Formula & Space group & observed & Functional & Shear modulus [GPa] & Modulus of elasticity in tension [GPa] \\
\hline
monoclinic Cu13Ge2 & C2/m & - & r2SCAN meta-GGA & 46 & 125 \\
monoclinic BN2Zr4 & C2/m & - & r²SCAN+rVV10 & 115 & 283 \\
Ti3CSe & Cmcm & - & GGA-PBEsol & 92 & 231 \\
tetragonal Mg4Pd2Sr & P42/mnm & - & r2SCAN meta-GGA & 23 & 60 \\
orthorhombic AuBeTa & Cmcm & - & r2SCAN meta-GGA & 112 & 283 \\
hexagonal AgCaGa & P-6m2 & - & r2SCAN meta-GGA & 28 & 71 \\
spinel MgSc2Te4 & - & - & r²SCAN+rVV10 & 16 & 44 \\
monoclinic Al24O40Zn3 & Cm & - & r2SCAN meta-GGA & 102 & 263 \\
tetragonal La3Si & P42/n & - & GGA-PBEsol & 19 & 51 \\
tetragonal Ge7MoO32Zr8 & I-4 & - & r2SCAN meta-GGA & 70 & 191 \\
LiAg14In & I4/mmm & - & r2SCAN meta-GGA & 29 & 78 \\
RbC4O3N2H4I & P21/c & - & r2SCAN meta-GGA & 6 & 14 \\
cubic AuSnTm & F-43m & - & r2SCAN meta-GGA & 50 & 127 \\
BiPd2Te2 & P63/mmc & - & r2SCAN meta-GGA & 17 & 45 \\
tetragonal Ga2SnTe & I-42d & - & DFT-LDA & 25 & 65 \\
hexagonal BaHfO9Si3 & P-6c2 & - & r2SCAN meta-GGA & 54 & 139 \\
tetragonal CsLiSe & P4/nmm & - & r2SCAN meta-GGA & 13 & 32 \\
tetragonal Ga2GeTe & I-42d & - & GGA-PBEsol & 30 & 76 \\
rhombohedral Gd2LuNi9 & R-3m & - & r2SCAN meta-GGA & 59 & 156 \\
tetragonal AlMg30NaO32 & P4/mmm & - & r2SCAN meta-GGA & 134 & 316 \\
tetragonal Ge2LaNb2 & I4/mmm & - & r2SCAN meta-GGA & 51 & 133 \\
cubic perovskite BTO & - & Young's modulus = 120 GPa (cubic, ceramic, above Tc); BaTiO3 (tetragonal, P4mm): shear modulus = 67 GPa (polycrystal, 293 K) & r2SCAN meta-GGA & 119 & 293 \\
tetragonal CsKS & P4/nmm & - & r²SCAN+rVV10 & 8 & 21 \\
orthorhombic Ge6Hf5Sc5 & Amm2 & - & r2SCAN meta-GGA & 82 & 200 \\